Computed values

Formula & Symmetry & System & Theory & Result \\
\hline
orthorhombic BAlN$_{2}$ (010) & Pmn2$_{1}$ & film thickness 5.0 Å & DFT (PBEsol) & mean distance to the nearest neighbour 1.633 Å; distance between the film's outermost nuclei 4.045 Å; shortest distance between two atoms 1.523 Å \\
rhombohedral Al$_{2}$SeS & R3m & Ge atom occupying an Al lattice site (next to 1 Al and 3 Se), substitution level 1/14 & PBE+D3(BJ) & lattice constant a 3.617 Å; lattice constant c 23.91 Å; mean distance from the doped site to its 4 nearest neighbours 2.464 Å; change in volume per atom -1.344 % \\
Cu3Se2 & Cmm2 & P substituting for Se (8-fold site), 1 in 12 & DFT (LDA) & density of states within about 0.4 eV of the Fermi level 0.471 states/eV per atom \\
rhombohedral FeCo (11-20) & R-3m & film thickness 8.9 Å & DFT (PBE) & surface energy 2.35 J/m² \\
sudburyite (PdSb) & P63/mmc & (11-20) surface, 8.2 Å film & DFT (PBEsol) & surface energy 0.91 J/m² \\
tetragonal Li$_{4}$PH & I4$_{1}$/a & - & DFT (PBEsol) & volume 14.3 Å³ per atom \\
tetragonal TlNi$_{2}$S$_{2}$ & I4/mmm & neutral Tl vacancy defect, 25-atom simulation cell & DFT (r2SCAN) & density of states within about 0.4 eV of the Fermi level 0.942 states/eV per atom \\
trigonal SnGe$_{2}$ & P3m1 & neutral Ge vacancy defect (next to 4 Ge), 24-atom simulation cell & DFT (PBE) & density of states within about 0.4 eV of the Fermi level 0.248 states/eV per atom \\